Simulation summary

Compound	Space group	Functional	Remark	Result
CsMnCl₃·2H₂O	Pcca	r²SCAN+U	without LO-TO splitting	top zone-centre optical mode 3554 cm⁻¹
CaFeV(P₂O₇)₂	P1	r²SCAN+U and HSE06	signs depend on the cell's orientation	piezoelectric tensor component e31 -0.58 C/m2; piezoelectric tensor component e32 -0.26 C/m2; piezoelectric tensor component e33 -0.76 C/m2; piezoelectric tensor component e34 0.02 C/m2; piezoelectric tensor component e35 0.31 C/m2; piezoelectric tensor component e36 -0.26 C/m2